DFT results

With PBE0-D3(BJ)//ωB97X-D3(BJ), we obtain for e + TaOBr2 → O + TaBr2+ + 2e (dissociative ionization, gas phase) (remark: not checked against measurements) a thermochemical threshold energy at 0 K of 15.50 eV.